{"compound": "TaCu3", "space_group": "P4/mmm", "method": "DFT-r2SCAN", "enthalpy of formation [eV per atom]": 0.37}
{"compound": "Na3Cd2Cl7", "space_group": "I4/mmm", "method": "SevenNet-0 (machine-learned potential)", "volume [Å³ per atom]": 27.7}
{"compound": "CuAuAg4", "space_group": "C2/m", "method": "MACE-MPA-0 (machine-learned potential)", "remark": "doubtful: the cell and its end members may not have kept one structure", "excess enthalpy over a mechanical mixture of Immm AuAg2 and Immm CuAg2 [meV per atom]": 13.31}
{"compound": "Cd2SnS2Se", "space_group": "P3m1", "method": "DFT (LDA)", "remark": "without LO-TO splitting", "highest optical phonon frequency at Γ [cm-1]": 240}
{"compound": "In2GeI4", "space_group": "C2/m", "method": "DFT-PBEsol", "remark": "doubtful", "ε∞ (isotropic average)": 9.957, "directionally averaged long-wavelength refractive index": 3.155}
{"compound": "B4PAsSb2", "space_group": "Amm2", "system": "+1.5% (010) biaxial strain, out-of-plane dimension fixed", "method": "B3LYP", "calculated minimum direct band gap [eV]": 1.983}
{"compound": "K2TaSCl5", "space_group": "I4mm", "system": "on the lattice of Rb2TaSCl5", "method": "DFT-HSE06", "calculated band gap [eV]": 3.37}
{"compound": "wurtzite GaN", "space_group": "P63mc", "method": "evGW0@r²SCAN", "calculated band gap [eV]": 3.35, "measured": "band gap = 3.36 eV (hexagonal, 300 K)"}